DFT results

## MnFeNi (I4mm)
WC results
remark: not the ground state; doubtful: the run may have ended in a false, metastable or unconverged electronic or spin state
average DOS within approximately ±0.4 eV of the Fermi level: 1.449 states/eV per atom
spin polarization P close to the Fermi level: 25.67 %
maximum local spin moment: 2.202 μ_B

## orthorhombic MnFeCo2 intermetallic (Immm, No. 71)
PBEsol results
remark: doubtful: it includes the strain energy of another functional's geometry
formation enthalpy: 0.10 eV/atom

## BiSnSbTe4, ultrathin sheet, two layers, turned 180°, Te over a deeper Te
HSEsol results
computed lowest direct bandgap: 0.703 eV

## tungsten sulfide WS2, ultrathin sheet, two layers, parallel, S over S
PW91 results
ionization potential: 5.56 eV

## cubic AlFe2 intermetallic (Fd-3m, No. 227)
LDA (VWN) results
magnetic moment: 0.87 μB/atom

## trigonal molybdenum tungsten nitride MoWN2 (P3m1, No. 156), 2 + 2 superlattice
PBE results
average DOS within approximately ±0.4 eV of the Fermi level: 0.385 states/eV per atom
max. Γ phonon freq. (computed cell): 599.6 cm-1

## monoclinic VWTaTiC2 (Pm, No. 6), 2 + 2 superlattice
PBEsol results
computed bandgap: 0.00 eV

## trigonal magnesium cadmium zinc telluride MgCdZn2Te4 (P3m1, No. 156), 1 + 1 superlattice
PBEsol results
formation enthalpy: -0.48 eV/atom